Ta3SBr7 (Cm), uniaxial strain ∥ [010]: +3%; OFR2; 50th-percentile optical transition energy: 4.746 eV
SrHfPb2O6 (F-43m), on the lattice of CaHfPb2O6; r²SCAN; 50th-percentile optical transition energy: 7.106 eV
Cd4Hf3SnO12 (P-1), uniaxial strain ∥ [001]: -3%; r²SCAN; 50th-percentile optical transition energy: 8.605 eV; strain energy per atom: 9.982 meV/atom; stress along the uniaxial loading direction (positive for tension): -8.609 GPa
AgInOS (P21/c); GAM (remark: doubtful: this method may have relaxed the cell to another structure than the given one); 50th-percentile optical transition energy: 5.151 eV
C2N2Te (Cmce); optPBE-vdW; 50th-percentile optical transition energy: 6.738 eV
PbGe3Te4 (R3m), under 2 GPa pressure; r²SCAN; 50th-percentile optical transition energy: 2.084 eV
AuRhO2 (R-3m), +5.4% shear strain between [1-100] and [0001]; mBJ; 50th-percentile optical transition energy: 4.347 eV
PoBiBr (P3m1); MS1; 50th-percentile optical transition energy: 3.060 eV
copper(III) fluoride (C2/m), +1.5% [010]/[001] shear strain; HSE06+D3(BJ) (remark: doubtful: the result may have an error that comes from the set-up or the analysis); 50th-percentile optical transition energy: 5.819 eV
2H-WTe2 (P63/mmc), -0.75% uniaxial strain along [11-20]; HSE; 50th-percentile optical transition energy: 4.149 eV
Cs2AgRhCl6 (Fm-3m); EV93; 50th-percentile optical transition energy: 4.268 eV
alpha-carbon monoxide, uniaxial strain ∥ [001]: -1.2%; r2SCAN+D3(BJ); 50th-percentile optical transition energy: 10.90 eV; strain energy per atom: 0.002 meV/atom; stress along the uniaxial loading direction (positive for tension): -0.001 GPa
K2Au2TiTe4 (C222); GGA-PBEsol; 50th-percentile optical transition energy: 2.306 eV
gold(III) chloride (P21/c), (001) in-plane biaxial strain of +2.25%, no out-of-plane cell relaxation; r2SCAN+D3(BJ); 50th-percentile optical transition energy: 4.665 eV
MoO3-II (P21/m); r2SCAN+rVV10; 50th-percentile optical transition energy: 5.904 eV
scheelite-type LuVO4 (I41/a), +3% uniaxial strain along [110]; GGA-PBEsol; 50th-percentile optical transition energy: 6.485 eV; strain energy per atom: 4.627 meV/atom; stress along the uniaxial loading direction (positive for tension): 4.513 GPa
SrAg2SnS3Se (P1); MN15; 50th-percentile optical transition energy: 7.722 eV
Ba2LaAcO4I2 (Amm2); GGA-PBEsol; 50th-percentile optical transition energy: 6.971 eV
SrZrTeO6 (P312); HLE17; 50th-percentile optical transition energy: 9.512 eV
ZnAl2O4 (Cmcm); GGA-PBEsol; 50th-percentile optical transition energy: 11.25 eV
strontium metatantalate (P4/mmm), (001) in-plane biaxial strain of +2%, no out-of-plane cell relaxation; r²SCAN; 50th-percentile optical transition energy: 6.687 eV; strain energy per atom: 16.36 meV/atom; half-trace of the in-plane stress tensor (compression negative): 9.447 GPa
CaAgSb (Pnma), (001) in-plane biaxial strain of +1.5%, no out-of-plane cell relaxation; r²SCAN; 50th-percentile optical transition energy: 2.879 eV; strain energy per atom: 4.050 meV/atom; half-trace of the in-plane stress tensor (compression negative): 1.719 GPa
Ag2HgSnS2Se2 (Amm2); r2SCAN+D3(BJ) (remark: doubtful); 50th-percentile optical transition energy: 3.286 eV
NaCdF3 (R3c), uniaxial strain ∥ [11-20]: -1%; GGA-PBEsol; 50th-percentile optical transition energy: 11.16 eV; strain energy per atom: 0.286 meV/atom; stress along the uniaxial loading direction (positive for tension): -0.500 GPa
lutetium oxide (Cmcm), (010)-plane biaxial strain: -2%; r²SCAN; 50th-percentile optical transition energy: 9.620 eV; strain energy per atom: 12.01 meV/atom; half-trace of the in-plane stress tensor (compression negative): -7.365 GPa
nitrogen (Immm), under 1.5 GPa pressure; r2SCAN+D3(BJ); 50th-percentile optical transition energy: 11.49 eV
Sc2In2P3F3 (C2); r²SCAN; 50th-percentile optical transition energy: 3.684 eV
Sn3HfS3Se5 (P3m1), (0001)-plane biaxial strain: +2%; LDA; 50th-percentile optical transition energy: 3.603 eV; strain energy per atom: 7.568 meV/atom; half-trace of the in-plane stress tensor (compression negative): 2.554 GPa
Ca2MgMoO6 (C2/m); GGA-PBEsol (remark: doubtful); 50th-percentile optical transition energy: 7.125 eV; reciprocal of the direction-averaged inverse hole effective mass: 2.173 m0
strontium stannate (P4/mbm); GGA-PBEsol; 50th-percentile optical transition energy: 8.255 eV
silica (P6322), uniaxial strain ∥ [11-20]: -0.8%; HSE06+BSE; 50th-percentile optical transition energy: 11.28 eV
magnesium oxide (P3m1), keeping the ZnO lattice; r²SCAN; 50th-percentile optical transition energy: 10.13 eV